Simulation summary

Compound	Symmetry	Method	Result
BaPd4Si4	I4/m	r²SCAN	CIE L* 76; CIELAB a* -1; yellowness (b*) -3; chroma in the CIE L*a*b* colour space 3
Y$_8$SiBi$_5$	I$\bar{4}$	r²SCAN+rVV10	average Bader charge of Y 1.47 e; average Bader charge of Si -2.37 e; average Bader charge of Bi -1.88 e
TbCu4Al8 intermetallic	I4/mmm	r²SCAN	plasma energy ħω_p 4.44 eV; Fermi velocity v$_F$ (rms) 6.80 ×10⁵ m/s; bulk resistivity × electron mean free path 17.7 ×10⁻¹⁶ Ω m²; min. plasma freq. 4.38 eV; largest principal value of ω$_p$ 4.57 eV; ρλ along the most favorable axis 16.6 ×10⁻¹⁶ Ω m²
Cs$_2$Mo$_3$O$_9$(SeO$_3$)	P6$_3$	r²SCAN	elastic constant C$_{11}$ 119 GPa; elastic constant C$_{12}$ 51.8 GPa; elastic constant C$_{13}$ 23.3 GPa; elastic constant C$_{33}$ 39.2 GPa; elastic constant C$_{44}$ 12.4 GPa
C$_{12}$H$_{16}$N$_4$NiO$_4$S	C2/c	r²SCAN+rVV10	elastic shear modulus 7.0 GPa; Young's modulus E 18.6 GPa; Poisson's ratio (μ) 0.33; calculated density 1.74 g cm⁻³; bulk modulus of elasticity 16.5 GPa; universal elastic anisotropy index 2.8
Pd$_2$VSe$_6$ (palladium vanadium selenide)	C2/m	r²SCAN+rVV10	volume 20.5 Å^3/atom
Fe$_2$Pt$_8$Au intermetallic	C2/m	r²SCAN	(ρλ)_max (worst transport axis) 16.0 ×10⁻¹⁶ Ω m²; transport spin polarization P$_t$ 34 %
La3Rh8Sn	R3m	r²SCAN	ε$_2$^inter(3 eV) 16; ε$_2$^inter(5 eV) 10